Simulation summary

With PBE+D3(BJ), we obtain for a two-dimensional structure of PTeAsSe2 [Cm] (2 ML) a mean nearest-neighbor separation of 2.513 angstrom, a thickness between the outermost atoms of 12.34 angstrom and an average spacing between adjacent layers of 6.653 angstrom. With rev-vdW-DF2, we obtain for a two-dimensional structure of MoSeTe [P63mc] (4 ML) a mean nearest-neighbor separation of 2.610 angstrom, a thickness between the outermost atoms of 23.77 angstrom and an average spacing between adjacent layers of 6.760 angstrom. Calculations on monoclinic InGaO3(001) (film 11.8 angstroms in thickness) with GGA-PBEsol yield a mean nearest-neighbor separation of 1.895 angstrom, a slab thickness between the outermost nuclei of 10.84 angstrom and a smallest interatomic separation of 1.817 angstrom. With rev-vdW-DF2, we obtain for a sheet of SnBiSbTe4 [R3m] (2 layers) a mean nearest-neighbor separation of 3.094 angstrom, a thickness between the outermost atoms of 25.16 angstrom and an average spacing between adjacent layers of 13.97 angstrom. With PBE+D3(BJ), we obtain for a two-dimensional structure of Y2C2IBr [Cm] (1L) a mean nearest-neighbor separation of 2.211 angstrom, a thickness between the outermost atoms of 6.820 angstrom, an a-axis length of 3.811 angstrom and a lattice parameter b of 7.067 angstrom. With r2SCAN meta-GGA, we obtain for a (111)-oriented slab of calcium fluoride (≈9 Å thick, F → Cl substitution at the outermost F sites) a mean nearest-neighbor separation of 2.436 angstrom, a thickness between the outermost atoms of 9.432 angstrom and a distance from a substituent to the closest unsubstituted atom of the slab of 2.698 angstrom. With GGA-PBEsol, we obtain for HfPtSi(010) [Pnma] (film 3.9 angstroms in thickness) a mean nearest-neighbor separation of 2.537 angstrom, a slab thickness between the outermost nuclei of 2.487 angstrom and a smallest interatomic separation of 2.466 angstrom. Calculations on B2 MgAu(110) [Pm-3m] (film 6.9 angstroms in thickness) with GGA-PBEsol yield a mean nearest-neighbor separation of 2.783 angstrom, a slab thickness between the outermost nuclei of 4.716 angstrom and a smallest interatomic separation of 2.738 angstrom. Calculations on ZnPb(110) [Pm-3m] (film 10.4 angstroms in thickness) with GGA-PBE yield a mean nearest-neighbor separation of 3.097 angstrom, a slab thickness between the outermost nuclei of 7.663 angstrom and a smallest interatomic separation of 3.063 angstrom. Calculations on SnGeTe2(11-20) [R3m] (film 8.6 angstroms in thickness) with GGA-PBEsol yield a mean nearest-neighbor separation of 2.850 angstrom, a slab thickness between the outermost nuclei of 6.808 angstrom and a smallest interatomic separation of 2.769 angstrom. With GGA-PBEsol, we obtain for CoCuSi2(010) [Pmc21] (film 11.3 angstroms in thickness) a mean nearest-neighbor separation of 2.291 angstrom, a slab thickness between the outermost nuclei of 10.02 angstrom and a smallest interatomic separation of 2.239 angstrom. With GGA-PBE, we obtain for the (100) surface of LiCoAs [P4/nmm] (7.5 Å film) a mean nearest-neighbor separation of 2.412 angstrom, a slab thickness between the outermost nuclei of 5.988 angstrom and a smallest interatomic separation of 2.249 angstrom. With GGA-PBE, we obtain for GaAl4P5(100) [I-4] (film 17.4 angstroms in thickness) a mean nearest-neighbor separation of 2.349 angstrom, a slab thickness between the outermost nuclei of 16.57 angstrom and a smallest interatomic separation of 2.298 angstrom. Calculations on the (010) surface of WMo [Cmme] (6.7 Å film) with GGA-PBEsol yield a mean nearest-neighbor separation of 2.656 angstrom, a slab thickness between the outermost nuclei of 4.309 angstrom and a smallest interatomic separation of 2.648 angstrom. Calculations on CaAg(100) [Cmcm] (film 8.2 angstroms in thickness) with GGA-PBE yield a mean nearest-neighbor separation of 2.985 angstrom, a slab thickness between the outermost nuclei of 5.932 angstrom and a smallest interatomic separation of 2.846 angstrom. With GGA-PBE, we obtain for ilmenite-type MnNiO3(0001) (film 9.1 angstroms in thickness) (remark: not the ground state; doubtful) a mean nearest-neighbor separation of 1.898 angstrom, a slab thickness between the outermost nuclei of 7.532 angstrom and a smallest interatomic separation of 1.842 angstrom.